- 4H-silicon carbide (space group P63mc), vacancy on the silicon sublattice, 4H polytype, charge -1, spin 3/2, on the hexagonal site of Si, about C3v symmetry, nucleus: Si with 4 C at 1.88 to 1.89 Å, 4.74 Å from the atom with the most spin, mean of 3 alike: r2SCAN on HSE06 geometries (remark: the isotropic part lacks core polarization) ²⁹Si isotropic hyperfine coupling constant 0.68 MHz, silicon-29 dipolar hyperfine coupling constant (A∥ − A_iso)/2 -0.06 MHz
- CoSi (space group P213), free-standing 1.1 nm thick (100) film, 20 atomic layers, both faces Co/Si-terminated and cut 0.87 Å above the next Co/Si layer: PBEsol on rescaled r2SCAN geometries (remark: functionals differ widely on its moments) density of states at the Fermi level 0.649 states/(eV atom)
- CHOH* → COH* + H* on the Si-terminated (10-11) surface of hexagonal MoSi2: rev-vdW-DF2 (remark: the barrier may be too low, as DFT didn't follow the whole path) breaking C-H bond distance at the TS 1.71 Å, TS imaginary mode frequency with a frozen slab (absolute value) 522 cm-1, q_ads(TS), net Bader charge -0.93 e, ZPE(TS) − ZPE(reactant state) -0.16 eV
- gaseous NiO, name: nickel monoxide: binary-encounter-Bethe (BEB) theory on Hartree-Fock orbitals with an ωB97M-V threshold (remark: not checked against measurements; its ionization threshold is unsure; Hartree-Fock's electronic state may differ from DFT's) total cross section for ionization by electron impact at 10 eV 0.0988 Å², total cross section for ionization by electron impact at 12 eV 0.319 Å², total cross section for ionization by electron impact at 15 eV 0.709 Å², total cross section for ionization by electron impact at 20 eV 1.45 Å², total cross section for ionization by electron impact at 30 eV 2.59 Å², total cross section for ionization by electron impact at 50 eV 3.65 Å²
- gaseous RhOI2, name: diiodooxorhodium: ωB97X-D3(BJ) E_ZPE 0.116 eV
- near-interfacial V_O defect containing 2 added H atoms, a-Al2O3 on a-InGa3Zn2O8, 0.4 Å into the amorphous Al2O3 from interface 2: r2SCAN meta-GGA (remark: one site in one model; includes a wider rearrangement of the stack; a lower structure may be missing; the passivant doesn't stay bonded at the defect; an unsure charge correction; not checked against measurements) binding energy relative to 2 separated H interstitials 4.1 Å deep in amorphous Al2O3 (positive for binding), with the Fermi level at the a-InGa3Zn2O8 VBM 0.03 eV, EB (bound if positive) relative to 2 separate interstitial H atoms at 4.1 Å in a-Al2O3, for EF = E_midgap(a-InGa3Zn2O8) 0.03 eV, EB (bound if positive) relative to 2 separate interstitial H atoms at 4.1 Å in a-Al2O3, for EF = E_CBM(a-InGa3Zn2O8) 0.03 eV
- Si substituting for Cu at the (112)[1-10] symmetric tilt grain boundary in θ-CuAl2, one solute atom per 0.83 nm²: GGA-PBEsol (remark: not checked against measurements; the fracture surfaces are metastable) Rice-Wang embrittlement energy per solute atom, signed negative for embrittlers and positive for cohesion enhancers, solute not redistributed after cleavage -0.34 eV
- α-cristobalite SiO2 (101) with silanol number αOH = 4.9 nm⁻² (single silanols), Hf atom (in C6H21HfN3O4Ta; bonded to 3 N and O) of the adsorbed product of the step Ta-O-H* + Hf(NMe2)4 → Ta-O-Hf(NMe2)3* + HNMe2 (earlier: TaCl5 binds at O-H and loses Cl as HCl, then H2O replaces the grafted group's Cl with OH, releasing HCl (four times)), coverage 0.61 per nm²: HSE06 ΔSCF on r2SCAN+rVV10 geometries (remark: its lab check passed, but had no case like this; its calibration, in a metal, may not carry over; the product may have lower forms; less sure for a transition metal in a compound) Hf 4f7/2 core-level binding energy (CLBE, from the surface's pre-adsorption vacuum level, aligned to one measured peak) 20.63 eV
- amorphous In-Ga-Zn-O (In:Ga:Zn = 4:1:1), In atom (bonded to 6 O at 2.05 to 2.26 Å), defect-free, quenched sample 3: LAK on r2SCAN geometries (remark: such values missed their lab check, which had only other elements; a learned potential made the glass) QCC C_Q for In-115 -125 MHz
- amorphous In-Ga-Zn-O (In:Ga:Zn = 1:3:2), O atom (bonded to 1 Ga and 3 Zn; 3.13 Å from the defect) at an O vacancy (charge +2; the missing O was bonded to 1 In, 1 Ga and 2 Zn; nearest metals In at 2.4 Å, Zn at 2.5 Å, Zn at 2.8 Å, Ga at 3.0 Å and Ga at 3.3 Å): HSE06 on r2SCAN geometries (remark: such values missed their lab check; a learned potential made the glass) ¹⁷O quadrupole coupling constant (C_Q) -3.09 MHz
- amorphous InGaZnO4 of low density (5.24 g/cm³), Zn atom (bonded to 3 O and 1 H; to 4 O without the defect; 1.81 Å from the defect) at an O vacancy holding two H (charge +2; as one H on metal and a hydroxyl; the missing O was bonded to 1 In, 1 Ga and 1 Zn; nearest metals Ga at 1.6 Å, Zn at 2.0 Å, Zn at 3.0 Å, In at 3.0 Å and In at 3.6 Å): HSE06 on r2SCAN geometries (remark: such values missed their lab check; a learned potential made the glass) ⁶⁷Zn NMR quadrupolar coupling parameter C_Q 29.4 MHz
- HCl adsorbed on the Al/Co termination of CoAl(110): optB88-vdW//rev-vdW-DF2 (remark: the same calculation in rev-vdW-DF2 missed its lab check) ΔE_ads (negative for stable adsorption) -0.28 eV